Formula & Case & Theory & Remark & Oxygen-17 quadrupolar coupling C_Q [MHz] \\
\hline
am-InGaZnO₄ & O atom (bonded to 1 Ga and 2 Zn; 2.90 Å from the defect) at an O vacancy holding one H (charge +1; as H on metal; the missing O was bonded to 1 In and 3 Zn; nearest metals Zn at 1.8 Å, Zn at 2.0 Å, In at 2.2 Å, Zn at 2.6 Å and Ga at 3.3 Å) & HSE06 on r2SCAN geometries & such values missed their lab check; a learned potential made the glass & 5.78 \\